Calculated properties

neodymium terbium sulfide NdTbS3 [Pnma, No. 62]; DFT (r2SCAN); G-modulus 41 GPa; E 107 GPa
hafnium copper silicide Hf2CuSi2 [C2/m, No. 12]; DFT (r2SCAN); G-modulus 100 GPa; E 250 GPa
intermetallic Ca3Ni4Ga4 [I-43m, No. 217]; DFT (r2SCAN); G-modulus 41 GPa; E 106 GPa
Cr3Rh7 [Amm2]; DFT (r2SCAN); G-modulus 111 GPa; E 285 GPa